Calculated properties

[PBEsol + Boltzmann transport with electron-phonon scattering] LaRh in Cmcm, axes a < c < b (remark: the same calculation in r2SCAN missed its lab check): a-axis phonon-limited resistivity at 295 K = 29.6 μΩ·cm, ρ_ph along the b axis at 295 K = 49.0 μΩ·cm, phonon-limited electrical resistivity along c at 295 K = 22.4 μΩ·cm, phonon-limited ρ (295 K, from direction-averaged σ) = 30.3 μΩ·cm, carrier mean free path of the electrons at 295 K, as the ρλ product over the electron-phonon resistivity = 7.21 nm
[scalar-relativistic CCSD(T)] isolated neutral Ar–Hf diatomic system, lowest electronic state found, relative to the separate atoms (remark: not checked against measurements; lacks spin-orbit coupling, which matters here): interaction energy at a separation of 1.6 Å = 14.76 eV, interaction energy at a separation of 1.8 Å = 7.089 eV, interaction energy at a separation of 2 Å = 3.426 eV, interaction energy at a separation of 2.2 Å = 1.718 eV, interaction energy at a separation of 2.4 Å = 0.941 eV, interaction energy at a separation of 2.6 Å = 0.549 eV
[r²SCAN on r²SCAN+rVV10 geometries] a free-standing (-101) film of 12 cation layers cut from monoclinic (P21/c) ZrO2, bare (remark: not checked against measurements): E_surf (mean of both faces) = 1.46 J m-2, ΔE_tot w.r.t. the bulk P21/c phase = 269.4 meV per cation, vacuum-level difference ΔE_vac between the two sides (absolute value) = 0.00 eV
[r²SCAN+rVV10//rev-vdW-DF2] surface reaction Ir(CH2CHCH2)3_ads → Ir(CH2CHCH2)2(CH2CCH2)_ads + H_ads on single-crystal Ir(211) (remark: this method puts whole depositions too far uphill): ΔE_rxn (species adsorbed separately) = -0.85 eV